Task: estimate the HSE result for orthorhombic TiCo₂O₄ in Imma.
Answer: calculated least direct gap 2.32 eV